DFT results

Crystal & Space group & System & Theory & Remark & Result \\
\hline
monoclinic HfO2 & - & lutetium–vacancy complex (Lu_Hf–V_O), 3-fold Hf-coordinated O site, mean distance 2.08 Å, total magnetic moment 1 μB for q = 0 and 0 μB for q = -1 & HSE06 & such energies were too low in their lab check & vertical transition energy for radiative electron capture, initial charge state 0 0.26 eV; vertical photoionization energy for electron emission from charge state -1 2.17 eV \\
monoclinic ZrO2 & #14 & substitutional antimony impurity at the zirconium site (Sb_Zr), μ_tot(q = +1) = 0 μB, μ_tot(q = 0) = 1 μB & HISS & one charge is never the lowest (negative U); the host also self-traps holes; such values missed their lab check & vertical emission energy for radiative capture of a hole by the defect in charge state 0 2.57 eV; vertical optical ionization energy, hole to the valence band, initial charge state +1 5.91 eV \\
wurtzite GaN & P63mc & Li on Ga's site next to Mg on Ga's site, net spin 1 μB at charge -2 and 0 μB at charge -3 & HISS & the pair isn't bound at some charges; such values missed their lab check & vertical transition energy for radiative electron capture, initial charge state -2 0.73 eV; vertical photoionization energy for electron emission from charge state -3 2.44 eV; vertical emission energy for radiative capture of a hole by the defect in charge state -3 1.62 eV; vertical optical ionization energy, hole to the valence band, initial charge state -2 3.33 eV \\
MgO & Fm-3m & Co on Mg's site, net spin 2 μB at charge +1 and 3 μB at charge 0, in a metastable form at charge +1 & DD-r²SCAN & a lower electronic state was found; such values missed their lab check & vertical transition energy for radiative electron capture, initial charge state +1 5.01 eV; vertical photoionization energy for electron emission from charge state 0 8.06 eV; vertical emission energy for radiative capture of a hole by the defect in charge state 0 0.57 eV; vertical optical ionization energy, hole to the valence band, initial charge state +1 3.61 eV \\
zinc-blende GaAs & F-43m & Rh on Ga's site, net spin 2 μB at charge 0 and 3 μB at charge -1 & HISS & the spin is unsure; such values missed their lab check & vertical transition energy for radiative electron capture, initial charge state 0 0.92 eV; vertical photoionization energy for electron emission from charge state -1 1.26 eV; vertical emission energy for radiative capture of a hole by the defect in charge state -1 0.46 eV; vertical optical ionization energy, hole to the valence band, initial charge state 0 0.80 eV \\
alpha-Al2O3 & R-3c & C on Al's site next to a vacancy of O, net spin 2 μB at charge -1 and 1 μB at charge -2 & r²SCAN & the same atoms are lower as another defect; it has rearranged away from the named sites; such energies were too low in their lab check & vertical transition energy for radiative electron capture, initial charge state -1 1.50 eV; vertical photoionization energy for electron emission from charge state -2 5.02 eV; vertical emission energy for radiative capture of a hole by the defect in charge state -2 2.13 eV; vertical optical ionization energy, hole to the valence band, initial charge state -1 5.65 eV \\
ordered Hf0.5Zr0.5O2 & #7 & substitutional silicon impurity at the hafnium site (Si_Hf), spin state with total moment 0 μB for defect charge 0 and 1 μB for defect charge -1, metastable form of the defect at charge 0 & DD-r²SCAN & the host also self-traps holes; such values missed their lab check & vertical emission energy for radiative capture of a hole by the defect in charge state -1 2.98 eV \\
Si-I & - & selenium–nickel complex (Se_Si–Ni_i), μ_tot(q = +1) = 1 μB, μ_tot(q = 0) = 0 μB & r²SCAN & such energies were too low in their lab check & vertical transition energy for radiative electron capture, initial charge state +1 0.27 eV; vertical photoionization energy for electron emission from charge state 0 0.34 eV; vertical emission energy for radiative capture of a hole by the defect in charge state 0 0.44 eV; vertical optical ionization energy, hole to the valence band, initial charge state +1 0.50 eV \\